| formula | system | functional | remark | result |
|---|---|---|---|---|
| amorphous Si3N4 with 4.3 NH2 and 4.3 NH per nm² | TiCl4 adsorbed on a full inhibitor layer of acetic acid (bound by AcOH + NH2* → C2H3O2* + NH3; 4.3 per nm²), 1.16 nm² cell, gas at 10 Pa | transition-state theory on rev-vdW-DF2//r2SCAN+rVV10 | not checked against measurements; one patch of a glass that a learned potential made; the slab has a lower form; with estimated vibrations | log10(equilibrium coverage) of the molecularly adsorbed species at 250 °C, as a fraction of sites and with reactions neglected -5.6 |
| amorphous SiO2 with 4.1×10¹⁴ OH/cm² | tris(acetylacetonato)ruthenium adsorbed on a full inhibitor layer of (dimethylamino)trimethylsilane (bound by SiMe3(NMe2) + H* → SiC3H9* + C2H7N; 2.8 per nm²), 1.45 nm² supercell, gas pressure 10 Pa | transition-state theory on HSE06-D3(BJ)//r2SCAN+rVV10 | not checked against measurements; crowded by its periodic images; one patch of a glass that a learned potential made; the slab has a lower form; with estimated vibrations | log10(equilibrium coverage) of the molecularly adsorbed species at 250 °C, as a fraction of sites and with reactions neglected -7.0 |
| clean Ru(0001) | tricarbonyl(trimethylenemethane)ruthenium adsorbed on a full inhibitor layer of 1-hexyne (bound by BuCCH → C6H9* + ½ H2; 6.3 per nm²), 1.57 nm² supercell, gas pressure 10 Pa | transition-state theory on optB88-vdW//r2SCAN+rVV10 | not checked against measurements; with estimated vibrations | log10(equilibrium coverage) of the molecularly adsorbed species at 250 °C, as a fraction of sites and with reactions neglected -9.7 |
| amorphous HfO2 with 6.7×10¹⁴ OH/cm² | HfI4 adsorbed, 1.19 nm² supercell, gas pressure 10 Pa | transition-state theory on ωB97M-V//r2SCAN+rVV10 | not checked against measurements; one patch of a glass that a learned potential made | log10(equilibrium coverage) of the molecularly adsorbed species at 250 °C, as a fraction of sites and with reactions neglected 0.0 |
| amorphous Al2O3 with 7.2×10¹⁴ OH/cm² | bis(ethylcyclopentadienyl)ruthenium adsorbed on a full inhibitor layer of acetylacetone (enol) (bound by Hacac + OH* → C5H7O2* + H2O; 3.6 per nm²), less one molecule per cell,, 1.11 nm² supercell, gas pressure 10 Pa | transition-state theory on optB88-vdW//r2SCAN+rVV10 | not checked against measurements; one patch of a glass that a learned potential made; the slab has a lower form; with estimated vibrations | log10(equilibrium coverage) of the molecularly adsorbed species at 250 °C, as a fraction of sites and with reactions neglected -6.1 |
| bare W(110) | bis(tert-butylimido)bis(dimethylamido)molybdenum adsorbed on a full inhibitor layer of butylphosphonic acid (bound by BuPO3H2 → PC4H10O3* + ½ H2; 5.4 per nm²), 1.48 nm² cell, gas at 10 Pa | transition-state theory on r2SCAN+rVV10 | not checked against measurements; the reference layer relaxed to a lower form; with estimated vibrations | log10(equilibrium coverage) of the molecularly adsorbed species at 250 °C, as a fraction of sites and with reactions neglected -9.7 |
| clean Mo(110) | tricarbonyl(trimethylenemethane)ruthenium adsorbed on a full inhibitor layer of pyridine (bound by pyridine → C5H4N* + ½ H2; 4.6 per nm²), 1.54 nm² supercell, gas pressure 10 Pa | transition-state theory on rev-vdW-DF2//r2SCAN+rVV10 | not checked against measurements; with estimated vibrations | log10(equilibrium coverage) of the molecularly adsorbed species at 250 °C, as a fraction of sites and with reactions neglected -10.4 |
| bare Cu(111) | tetrakis(ethylmethylamido)hafnium adsorbed on a full inhibitor layer of acetylacetone (enol) (bound by Hacac → C5H7O2* + ½ H2; 2.7 per nm²), 1.48 nm² cell, gas at 10 Pa | transition-state theory on rev-vdW-DF2//r2SCAN+rVV10 | not checked against measurements; the inhibitors move aside, over an unknown barrier; with estimated vibrations | log10(equilibrium coverage) of the molecularly adsorbed species at 250 °C, as a fraction of sites and with reactions neglected -7.8 |
| clean TiSi2(001) with the C54 structure | tricarbonyl(trimethylenemethane)ruthenium adsorbed on a full inhibitor layer of butylphosphonic acid (bound by BuPO3H2 → PC4H10O3* + H*; 3.8 per nm²), less one molecule per cell,, 1.57 nm² supercell, gas pressure 10 Pa | transition-state theory on r2SCAN+rVV10 | not checked against measurements; the slab has a lower form; with estimated vibrations | log10(equilibrium coverage) of the molecularly adsorbed species at 250 °C, as a fraction of sites and with reactions neglected -7.9 |
| clean TiN(100) surface | MoCl5 adsorbed on a full inhibitor layer of thiophene (bound by thiophene → C4H3S* + ½ H2; 3.9 per nm²), less one molecule per cell,, 1.78 nm² supercell, gas pressure 10 Pa | transition-state theory on optB88-vdW//r2SCAN+rVV10 | not checked against measurements; its electronic state is in doubt; with estimated vibrations | log10(equilibrium coverage) of the molecularly adsorbed species at 400 °C, as a fraction of sites and with reactions neglected 0.0 |